At the MACE-MPA-0 (machine-learned potential) level, TaNi3 (space group P63/mmc) shows a formation energy per atom of -0.36 eV/atom.

At the TM level, CaIn2Ge2 (space group P-3m1) (remark: doubtful: it includes the strain energy of another functional's geometry) shows a formation energy per atom of -0.29 eV/atom.